First-principles data

In interstitial migration in GaSb (gallium antimonide) (singly positive) was studied in hybrid DFT (HSE06), where its 3D migration energy barrier E$_{m}$ equals 1.49 eV.

Within hybrid DFT (HSE06), Sn interstitial migration in GaAs (gallium arsenide) (doubly positive) is found to have an energy barrier for migration in three dimensions of 1.27 eV.

P interstitial migration in AlAs (aluminum arsenide) (singly positive) was studied in RPA+ on HSE06's orbitals, where its energy barrier for migration in three dimensions equals 0.82 eV.

Vacancy-assisted diffusion of substitutional Sn on In sites in bixbyite indium oxide (Ia$\bar{3}$, No. 206) (doubly negative) was studied in DFT (r2SCAN), where its 3D migration energy barrier E$_{m}$ equals 2.75 eV and its maximum saddle-point energy of jumps in which the solute moves equals 2.75 eV.

Cu vacancy (V$_{\mathrm{Cu}}$) diffusion in Cu(AsF$_{6}$)F (Imma, No. 74) (ion charge: 2, path: the easiest) was studied in r2SCAN on a learned potential's paths, where its migration energy ΔE$_{m}$ equals 1.41 eV.

Fe interstitial migration in Si (silicon) (net charge 0, unpaired electrons: 2) was studied in DFT (r2SCAN), where its energy barrier for migration in three dimensions equals 0.74 eV.

La interstitial migration in orthorhombic disilicon dinitride oxide (Cmc2$_{1}$, No. 36) (triply positive) was studied in hybrid DFT (HSE06), where its migration barrier E$_{m}$ in the [0 0 1] direction equals 1.68 eV.

Zn interstitial migration in AlN (aluminum nitride) (doubly positive) was studied in hybrid DFT (HSE06) (remark: this method missed its lab check), where its E$_{m}$ in the (0 0 1) plane equals 0.84 eV.

Ga interstitial migration in orthorhombic yttrium fluoride (Pnma, No. 62) (triply positive) was studied in DFT (r2SCAN), where its migration barrier E$_{m}$ in the [0 1 0] direction equals 1.98 eV and its upper bound on the 3D migration barrier equals 2.30 eV.

Ti migration by the interstitial mechanism in BN (zinc-blende, charge +2) was studied in CCSD(T) embedded in RPA+ (remark: this method missed its lab check), where its energy barrier for migration in three dimensions equals 0.91 eV.

V migration by the vacancy mechanism in Cu (Fm-3m) (fcc, on Cu's site, paired with a vacancy of Cu) was studied in DFT (r2SCAN), where its 3D migration energy barrier E$_{m}$ equals 0.71 eV, its maximum saddle-point energy of jumps in which the solute moves equals 0.58 eV, its Q$_{d}$ equals 1.89 eV, its energy required to form a vacancy equals 1.18 eV and its solute-vacancy binding energy (positive = attractive) equals 0.00 eV. In experiments on Cu (phase not stated), the activation energy of diffusion is 51.39 kcal/mol (polycrystal, for V, 953 to 1343 K, tracer).

Within RPA+ on r2SCAN's orbitals, H interstitial migration in 4H-silicon carbide (singly negative) (remark: this method missed its lab check) is found to have an E$_{m}$ in the (0 0 1) plane of 2.47 eV.

Within DFT (r2SCAN), Au interstitial migration in monoclinic hafnium oxide (P2$_{1}$/c, No. 14) (triply positive) is found to have a 3D migration energy barrier E$_{m}$ of 3.82 eV.

Li interstitial migration in MgO (magnesium oxide) (singly positive) was studied in hybrid DFT (HSE06) (remark: this method missed its lab check), where its energy barrier for migration in three dimensions equals 1.42 eV.

Within hybrid DFT (HSE06), Pd interstitial migration in zircon-type hafnium silicate (I4$_{1}$/amd, No. 141) (net charge 0) is found to have a migration barrier E$_{m}$ in the [0 0 1] direction of 0.05 eV.

P interstitial migration in rutile germanium dioxide (net charge +5) was studied in CCSD(T) embedded in RPA+ (remark: r2SCAN's barrier changed by +0.40 eV from the smaller supercell to the larger, so it may not be converged in the cell's size; r2SCAN's value in the smaller cell, where this and the later corrections are taken, differs from the larger cell's by 0.40 eV; this method missed its lab check), where its activation energy for migration along [0 0 1] equals 1.72 eV.

P migration by the interstitial mechanism in Cu2O (Pn-3m) (cuprite, charge +1) was studied in DFT (r2SCAN) (remark: At the highest saddle the closed shell isn't the lowest electronic state), where its 3D migration energy barrier E$_{m}$ equals 1.48 eV.

Ga migration by the vacancy mechanism in BeO (wurtzite, on Be's site, paired with a vacancy of Be, charge -1) was studied in hybrid DFT (HSE06) (remark: this method missed its lab check), where its E$_{m}$ in the (0 0 1) plane equals 1.80 eV.

Ca vacancy (V$_{\mathrm{Ca}}$) diffusion in Ca$_{3}$Al$_{2}$P$_{4}$ (C2/c, No. 15) (ion charge: 2, path: the easiest) was studied in HSE06 on a learned potential's paths, where its migration energy ΔE$_{m}$ equals 0.94 eV.

Within r2SCAN on a learned potential's paths, Zr migration by the vacancy mechanism in Zr2Au (I4/mmm) (path: the easiest) is found to have a migration energy ΔE$_{m}$ of 0.72 eV.

Within DFT (r2SCAN), Ge migration by the vacancy mechanism in Al2O3 (C2/m) (θ-phase, on Al's site, paired with a vacancy of Al, charge -2) is found to have a migration barrier E$_{m}$ in the [0 1 0] direction of 3.01 eV, a maximum saddle-point energy of jumps in which the solute moves of 3.01 eV, a diffusion barrier in the (1 0 0) plane (upper limit) of 3.51 eV and an upper bound on the 3D migration barrier of 3.55 eV.

Within HSE06 on a learned potential's paths, F interstitial migration in BaNiF$_{4}$ (barium nickel fluoride) (Cmc2$_{1}$, No. 36) (ion charge: -1, path: the easiest) is found to have a migration energy ΔE$_{m}$ of 0.12 eV.

Within DFT (r2SCAN), As migration by the interstitial mechanism in WSe2 (P63/mmc) (bulk 2H, charge 0, unpaired electrons: 1) is found to have an E$_{m}$ in the (0 0 1) plane of 0.89 eV and an upper bound on the 3D migration barrier of 2.71 eV.

Within RPA+ on HSE06's orbitals, Ni interstitial migration in InP (indium phosphide) (net charge 0) is found to have an energy barrier for migration in three dimensions of 0.74 eV.